formula, space group, case, method, result
RuCo2NiSi8, R3m, +1% biaxial strain in the (10-10) plane, DFT-PBE, volume 13.6 Å³/atom
RhCu2Al, P2/m, on the lattice of NiCu2Al, DFT-PBE, mean nearest-neighbour distance 2.519 angstrom; average distance from the Rh site to its 12 nearest neighbors 2.591 angstrom